First-principles data

crystal & system & theory & remark & result \\
\hline
bilayer of GaSe-type Ga2SSe (S-Ga-Ga-Se from the bottom) on PtSe2 in AbC AccA stacking & stacking notation starts at the bottom, capitals mark anions, common in-plane lattice imposed on the layers & optB86b-vdW & not checked against measurements & electrostatic potential step (vacuum above minus below) 401.9 mV; interlayer shear mode of rigid layers 15.3 cm-1; interlayer breathing mode of rigid layers 25.0 cm-1 \\
O-vacancy–H complex near the SiO$_2$/Si$_{0.75}$Ge$_{0.25}$(110) interface (Si$_{0.75}$Ge$_{0.25}$ strained to Si) & d$_{int}$ = 0.3 Å (in a-SiO$_2$, from interface #1) & HSE06 & one site in one model; not checked against measurements & binding energy (positive if bound) relative to a free H atom (charge 0 before and after) 1.45 eV; binding energy (positive if bound) relative to a free H atom (Fermi level at the VBM of Si0.75Ge0.25) 1.86 eV; binding energy (positive if bound) relative to a free H atom (Fermi level at mid-gap of Si0.75Ge0.25) 1.45 eV; binding energy (positive if bound) relative to a free H atom (Fermi level at the CBM of Si0.75Ge0.25) 1.56 eV \\
Ta/W(110) (single adatom, 3% biaxial compression) & - & transition-state theory on r²SCAN+rVV10 & not checked against measurements & rate per path of hopping in the easiest direction (25 °C) 1.4 s⁻¹; rate per path of hopping in the easiest direction (100 °C) 370 s⁻¹; rate per path of hopping in the easiest direction (250 °C) 210000 s⁻¹; rate per path of hopping in the easiest direction (400 °C) 7.1e+06 s⁻¹ \\
interstitial hydrogen near the interface between amorphous HfO$_2$ and monolayer WSe$_2$ & 0.4 Å into the monolayer WSe2 from interface 2, bonded to 1 O at charge +1, bonded to 2 Hf at charge -1, Fermi level at the VBM of monolayer WSe2, against H2 molecules & HISS & one site in one model; not checked against measurements & formation energy (charge +1) -1.60 eV \\